Simulation summary

PET-OMat-S (machine-learned potential) predicts that Heusler Fe$_2$MnSi (+0.8% equibiaxial strain in (110)) has a lowest optical phonon at the zone centre (negative if imaginary) of 257.4 cm⁻¹.
optPBE-vdW gives rhombohedral Bi$_2$Au$_3$K$_2$Cs [R$\bar{3}$m, #166] a lowest optical phonon at the zone centre (negative if imaginary) of 27.69 cm⁻¹.
r²SCAN gives B19 RhMo (applied [100]–[001] shear of +1.5%) a lowest optical phonon at the zone centre (negative if imaginary) of 89.99 cm⁻¹.
rigid-ion Morse (force field) gives HP-clinoenstatite MgSiO$_3$ (at p = 2 GPa) a lowest optical phonon at the zone centre (negative if imaginary) of 153.7 cm⁻¹.
HSE predicts that trigonal V$_2$Nb$_4$C$_3$ [P31m, #157] has a lowest optical phonon at the zone centre (negative if imaginary) of 159.8 cm⁻¹.
GGA-PBEsol predicts that VPd2Ni2 [C2/m] has a lowest optical phonon at the zone centre (negative if imaginary) of 159.4 cm⁻¹.
HSE predicts that La6Sn3O2 [I4/mmm] has a lowest optical phonon at the zone centre (negative if imaginary) of 42.96 cm⁻¹.
rVV10 predicts that Ga4Al4TeSe7 [P3m1] (+2% uniaxial strain along [11-20], other dimensions held) has a lowest optical phonon at the zone centre (negative if imaginary) of 12.04 cm⁻¹.